Computed values

Crystal  Theory  Remark  Result
gas-phase insertion pathway from RuF5 + SiCl2 to Ru(SiCl2F)F4  ωB97X-D3(BJ)  a species has a lower, rearranged form  Hirshfeld charge of the ruthenium atom in the product 0.75 e; Hirshfeld charge of the silicon atom in the product 0.38 e
formation of RuH2(C2H5)I(PF3)3 from RuH2(PF3)3 and CH3CH2I by gas-phase oxidative addition  ωB97X-D3(BJ)  a species has a lower, rearranged form  Hirshfeld charge of the ruthenium atom in the product 0.09 e